DFT results

tetragonal BaPbO3 (I4/mcm, No. 140), (100) facet, 12.0 Å thick by PBEsol => E_vac − E_CBM 5.81 eV
HfSiO4 (I41/amd, No. 141), (110) facet, 9.3 Å thick by PBEsol => E_vac − E_CBM 3.40 eV
SnGeSi (Imm2, No. 44), (100) facet, 8.2 Å layer with hydrogen surface passivation by PBEsol => E_vac − E_CBM 3.59 eV
ordered PbS0.2Se0.4Te0.4 (R3m, No. 160), (010) facet, 8.8 Å thick by PBE => E_vac − E_CBM 3.69 eV
Sc2F3Br3 (R3, No. 146), 2D slab, 3-layer by PBE+D3(BJ) (remark: doubtful) => E_vac − E_CBM 3.18 eV
HfPtS4 (P2/m, No. 10), 2D slab, 2-layer by PW91 (remark: doubtful: the cells may differ in a second way, such as a distortion that only some of them made, so their differences needn't come from the stated change) => E_vac − E_CBM 5.24 eV
wurtzite BP, (10-10) facet, 11.0 Å thick by HSE06+D3(BJ) => E_vac − E_CBM 4.16 eV
CuPt-ordered Ga0.5Al0.5As, (11-20) facet, 4.1 Å thick by HSE06@PBE => E_vac − E_CBM 3.41 eV
ordered Ga0.8Al0.2As (Cm, No. 8), (010) facet, 6.0 Å thick by PBEsol => E_vac − E_CBM 4.89 eV
ordered Sn0.5Ge0.5Bi2Se4 (Cm, No. 8), 2D slab, number of layers: 1 by HSEsol (remark: doubtful) => E_vac − E_CBM 5.78 eV
ZrSSe (P3m1, No. 156), 2D slab, number of layers: 1 by rSCAN (remark: doubtful) => E_vac − E_CBM 5.20 eV
ordered W0.5Mo0.5S1.5Te0.5 (Pmn21, No. 31), 2D slab, 2-layer by LDA (remark: doubtful) => E_vac − E_CBM 5.44 eV
cinnabar CdTe (P3121), (10-10) surface, 5.2 Å film by PBE+D3(BJ) => E_vac − E_CBM 4.66 eV [measured: CdTe (cubic, F-43m): electron affinity = 4.4 eV]
BN (P-6m2, No. 187), 2D slab, 3-layer by r2SCAN => E_vac − E_CBM 1.00 eV [measured: BN (cubic, F-43m): electron affinity = -0.3 eV]
zinc-blende CdS (F-43m), (110) surface, 8.3 Å film by PBE => E_vac − E_CBM 4.37 eV [measured: CdS (P63mc): electron affinity = 4.5 eV]
ordered Hf0.5Zr0.5O2 (Pmmn, No. 59), (010) facet, 5.3 Å thick by PBE0@PBE => E_vac − E_CBM 1.08 eV
BiSbSTe2 (R3m), sheet, 1 layer by MS2 (remark: doubtful) => E_vac − E_CBM 4.85 eV
ordered Sn0.5Ge0.5Se0.5Te0.5 (Pmc21, No. 26), 2D slab, 3-layer by rev-vdW-DF2 (remark: doubtful) => E_vac − E_CBM 3.75 eV
ordered CrBr2.5Cl0.5, 2D slab by PW91 (remark: doubtful) => E_vac − E_CBM 4.97 eV
AlH3 (R-3c), (11-20) surface, 4.5 Å film by HSE06@PBE => E_vac − E_CBM 2.96 eV
ordered AlP0.5As0.5 (R3m, No. 160), (11-20) facet, 6.0 Å thick by LDA => E_vac − E_CBM 5.21 eV
Sr4Bi2O (I4/mmm, No. 139), (100) facet, 5.1 Å thick by PBE => E_vac − E_CBM 2.46 eV
ordered Sc0.5Al0.5N (Pna21, No. 33), (010) facet, 6.8 Å thick by PBEsol => E_vac − E_CBM 2.11 eV
Janus SnSSe (P3m1, No. 156), 2D slab, 3-layer by r²SCAN+rVV10 (remark: doubtful) => E_vac − E_CBM 5.77 eV